{"formula": "cobalt interstitial in amorphous Si2N2O", "case": "charge 0, mean over cells", "xc": "PBEsol on r²SCAN geometries", "remark": "not checked against measurements; a learned potential made the glass; charge or spin leaves the guest in some cells; an electronic state is unsure; the guest binds to a flaw of the glass in some cells", "activation barrier for moving 10 Å from the ground-state site [eV]": 2.61}
{"formula": "formation of C* and OH* from CH* and O* on the W(110) facet", "xc": "harmonic transition-state theory on optB88-vdW//rev-vdW-DF2", "remark": "the same calculation in rev-vdW-DF2 missed its lab check on barriers", "lg(kf/s⁻¹) at 200 °C, site-normalised, unit coverages": -10.6, "lg(kf/s⁻¹) at 300 °C, site-normalised, unit coverages": -6.4, "lg(kf/s⁻¹) at 400 °C, site-normalised, unit coverages": -3.5, "log₁₀(k_−1/s⁻¹), reverse step, per site with θ = 1 for each reacting adsorbate, T = 300 °C": 6.4}
{"formula": "the reaction CCN* → CN* + C* on Si-terminated C54-TiSi2(111)", "xc": "harmonic transition-state theory on rev-vdW-DF2", "remark": "this method missed its lab check on barriers; the surface itself rearranges", "base-10 logarithm of the forward reaction rate constant in s⁻¹ at 200 °C": 3.4, "base-10 logarithm of the forward reaction rate constant in s⁻¹ at 300 °C": 5.2, "base-10 logarithm of the forward reaction rate constant in s⁻¹ at 400 °C": 6.5, "log₁₀(k_−1/s⁻¹), reverse step, per site with θ = 1 for each reacting adsorbate, T = 300 °C": 8.8}
{"formula": "amorphous In-Ga-Zn oxide (In:Ga:Zn = 4:2:3)", "case": "O atom (neighbours Ga at 1.83 Å (which has 3 O), Zn at 2.17 Å (4 O), In at 2.21 Å (5 O), In at 2.22 Å (6 O); 3.08 Å from the defect) at an O vacancy (charge +1; the missing O was bonded to 1 In, 1 Ga and 2 Zn; nearest metals Ga at 1.7 Å, Zn at 2.1 Å, Zn at 2.2 Å, In at 2.4 Å and Zn at 3.5 Å)", "xc": "DFT (r2SCAN)", "remark": "not checked against measurements; a learned potential made the glass; this form is never the stable one in HSE06", "contact hyperfine parameter for O-17 [MHz]": -29.7, "¹⁷O hyperfine coupling Axx (smallest-magnitude principal value) [MHz]": -18.1, "¹⁷O hyperfine principal value (intermediate in magnitude) [MHz]": -18.2, "principal value of A(¹⁷O) with the largest magnitude [MHz]": -52.6}